* 180° domain wall of (010) orientation in Zr0.875Ti0.125O2 in its polar orthorhombic Pca2_1 structure, tetragonal distortion pattern preserved across the wall, polar layers aligned, single random configuration of 216 sites: r2SCAN+rVV10 (remark: not checked against measurements; the walls aren't all flat) domain wall energy 207 mJ/m²
* 180° domain wall of (010) orientation in Hf0.964La0.018Ta0.018O2 in its polar orthorhombic Pca2_1 structure, wall type with switched tetragonal distortion and zero relative shift of the polar layers, equivalent locally to Pbca, one random distribution of the cations, 168 sites in the model: LDA on r2SCAN+rVV10 geometries (remark: not checked against measurements) domain wall energy -33 mJ/m²
* 180° domain wall of (100) orientation in Zr0.75Hf0.25O2 in its polar orthorhombic Pca2_1 structure, with the tetragonal pattern kept and the polar layers shifted by half a cell, cations ordered with one Hf in each 12-atom cell: r2SCAN+rVV10 (remark: not checked against measurements; the cell's two walls may interact) domain wall energy 406.3 mJ/m², energy barrier for collective wall migration by one step (O remains in its cation tetrahedron) 12.1 mJ/m², E_crit for rigid DW motion (0 K, O remaining in its cation tetrahedron) 0.57 MV/cm
* 180° domain wall on the (10-10) plane in wurtzite ZnO, zigzag inversion domain wall, IDB* model: LDA on r2SCAN+rVV10 geometries (remark: not checked against measurements) domain wall energy 189.1 mJ/m², ΔE‡ for a one-step displacement of the whole domain wall, per wall area 257.8 mJ/m²
* 180° domain wall of (010) orientation in ZrO2 in its polar orthorhombic Pca2_1 structure, tetragonal pattern unchanged, polar layers kept in register, -1% biaxial strain in the plane normal to the polar axis: GGA-PBEsol (remark: not checked against measurements; the cell's two walls differ) domain wall energy 327.9 mJ/m², energy barrier for collective wall migration by one step (O remains in its cation tetrahedron) 43.2 mJ/m²
* 180° domain wall on the (31-40) plane in wurtzite MgS, array of kinks spaced 3.5 cells apart on an IDB*, wall moves as the kinks move, -3% equibiaxial strain in the (0001) plane: r2SCAN meta-GGA (remark: not checked against measurements) domain wall energy 118 mJ/m², ΔE‡ for a one-step displacement of the whole domain wall, per wall area 69.6 mJ/m², change in polarization across the domain wall 122.1 μC/cm²
* the 180° domain wall on (010) in polar orthorhombic (Pca21) Hf0.5Zr0.5O2, with the tetragonal pattern reversed and the polar layers in register, which is locally Pbca, cations ordered in planes that alternate along c, at -2% biaxial strain across the polar axis: r2SCAN+rVV10 (remark: not checked against measurements) domain wall energy -69.7 mJ/m², energy barrier for collective wall migration by one step (O remains in its cation tetrahedron) 460.0 mJ/m², E_crit for rigid DW motion (0 K, O remaining in its cation tetrahedron) 26 MV/cm, polarisation change across the wall, with oxygen remaining in its cation tetrahedron 120.7 μC/cm², wall-normal expansion -4 pm
* 180° domain wall on the (31-40) plane in wurtzite MgTe, IDB* inversion domain boundary, kinks every 3½ unit cells, wall step by motion of these kinks: HSE06 on r2SCAN+rVV10 geometries (remark: not checked against measurements) domain wall energy 70.6 mJ/m², ΔE‡ for a one-step displacement of the whole domain wall, per wall area 39.8 mJ/m²
* 180° domain wall on the (11-20) plane in wurtzite Al0.750Ga0.250N, (11-20) armchair IDB, one 240-site random-alloy cell: r2SCAN+rVV10 (remark: not checked against measurements) domain wall energy 328 mJ/m², mean DW migration barrier, planar wall, per step 310 mJ/m²
* the 180° domain wall on (11-20) in wurtzite AlP, the armchair inversion boundary, at -3% biaxial strain across the polar axis: r2SCAN meta-GGA (remark: not checked against measurements) domain wall energy 289.9 mJ/m², ΔE‡ for a one-step displacement of the whole domain wall, per wall area 295.3 mJ/m², change in polarization across the domain wall 197.1 μC/cm²
* 180° domain wall on the (10-10) plane in wurtzite Al0.796Sc0.204N, IDB* (zigzag) domain wall, one random supercell of 216 sites, no configurational averaging: r2SCAN+rVV10 (remark: not checked against measurements) domain wall energy 192 mJ/m²
* 180° domain wall on the (11-20) plane in wurtzite Al0.667Sc0.167Y0.167N, (11-20) armchair IDB, one 240-site random-alloy cell: HSE06 on r2SCAN+rVV10 geometries (remark: not checked against measurements) domain wall energy 184 mJ/m², mean DW migration barrier, planar wall, per step 137 mJ/m²